WC gives the (010) surface of AgInS2 (space group Pna21) (12.3 Å film) (remark: doubtful: it includes the strain energy of another functional's geometry) an E_surf of 0.37 J/m².

PET-OMat-S (machine-learned potential) predicts that a (1 0 0) slab of CoNiSi4 (cobalt nickel silicide) (space group P4/nmm) (d_slab = 7.6 Å) has an E_surf of 1.46 J/m².

GGA-PBEsol gives a (1 1 0) slab of Rb2ClBr (space group P4/mmm) (d_slab = 14.5 Å) an E_surf of 0.17 J/m².

Experiment gives Si3N4 (phase not stated) a mean surface energy of 1.8 J/m² (clean powder surface). non-SCC DFTB (tight binding) predicts that a (0001) slab of beta-silicon nitride (d_slab = 4.3 Å) has an E_surf of 1.64 J/m².

GGA-PBEsol predicts that a (11-20) slab of InBNSb (space group R3m) (d_slab = 3.6 Å) has an E_surf of 0.49 J/m².

GGA-PBE gives a (1 1 0) slab of Ru-Rh-Co compound RuRhCo2 (space group P4/mmm) (d_slab = 5.6 Å) an E_surf of 2.59 J/m².

LDA gives a (1 0 0) slab of CaMnFeAs2 (calcium manganese iron arsenide) (space group I-4m2) (d_slab = 3.8 Å) (remark: doubtful: it includes the strain energy of another functional's geometry) an E_surf of 1.43 J/m².

MACE-MPA-0 (machine-learned potential) gives a (0001) slab of Mo-Ru compound MoRu3 (space group P63/mmc) (d_slab = 10.7 Å) an E_surf of 2.51 J/m².

GGA-PBE predicts that a (11-20) slab of CuPt-ordered AlGaAs2 (d_slab = 12.1 Å) (remark: doubtful: it includes the strain energy of another functional's geometry) has an E_surf of 0.65 J/m².

GGA-PBEsol predicts that a (1 1 0) slab of V2CN (space group P4/mmm) (d_slab = 4.1 Å) (remark: doubtful: it includes the strain energy of another functional's geometry) has an E_surf of 1.54 J/m².

GGA-PBE gives the (110) surface of B2 CoFe (space group Pm-3m) (12.1 Å film) an E_surf of 2.30 J/m².

PET-MAD-S 1.6 (machine-learned potential) gives the (100) surface of TaNbN2 (space group Imm2) (7.4 Å film) an E_surf of 3.38 J/m².

PET-OMat-S (machine-learned potential) gives a (1 0 0) slab of β-tin-type indium antimonide (d_slab = 11.9 Å) an E_surf of 0.24 J/m².

r²SCAN predicts that a (0 0 1) slab of monoclinic hafnium oxide (space group P21/c) (d_slab = 10.4 Å) (remark: doubtful: it includes the strain energy of another functional's geometry) has an E_surf of 1.75 J/m².

MACE-MPA-0 (machine-learned potential) predicts that a (10-10) slab of Ti2NCl (space group P-3m1) (d_slab = 7.9 Å) has an E_surf of 0.84 J/m².

GGA-PBEsol predicts that a (1 1 0) slab of Fe-Co-Ni compound Fe2CoNi2 (space group I4mm) (d_slab = 5.2 Å) has an E_surf of 2.76 J/m².